With DFT-r2SCAN, we obtain for the AlV/ZrO2 interface (remark: a learned potential made the glass; this method failed a lab check: effective work function on HfO₂) an effective workfunction Φ_eff of 3.83 eV.
With DFT-r2SCAN, we obtain for the Os3Ta/HfO2 interface (remark: a learned potential made the glass; this method failed a lab check: effective work function on HfO₂) an effective workfunction Φ_eff of 4.13 eV.
Calculations on BaPt on amorphous SiO2 with DFT-r2SCAN (remark: a learned potential made the glass) yield an effective workfunction Φ_eff of 2.86 eV, a workfunction of the detached gate metal of 2.25 eV and a work of separation with slabs frozen at the interface geometry of 1.44 J/m².
Calculations on the MoSn/Al2O3 interface with DFT-r2SCAN (remark: a learned potential made the glass; this method failed a lab check: effective work function on HfO₂) yield an effective workfunction Φ_eff of 4.36 eV.
With DFT-r2SCAN, we obtain for the Pd3Hf/HfO2 interface (remark: a learned potential made the glass; this method failed a lab check: effective work function on HfO₂) an effective workfunction Φ_eff of 4.14 eV.
With DFT-r2SCAN, we obtain for the BeCa/SiO2 interface (remark: a learned potential made the glass) an effective workfunction Φ_eff of 3.18 eV, a workfunction of the detached gate metal of 2.76 eV and a work of separation with slabs frozen at the interface geometry of 2.97 J/m².
With DFT-r2SCAN, we obtain for the PtV/ZrO2 interface (remark: a learned potential made the glass; this method failed a lab check: effective work function on HfO₂) an effective workfunction Φ_eff of 4.30 eV.
With DFT-r2SCAN, we obtain for the Rh3Hf/Al2O3 interface (remark: a learned potential made the glass; this method failed a lab check: effective work function on HfO₂) an effective workfunction Φ_eff of 4.36 eV.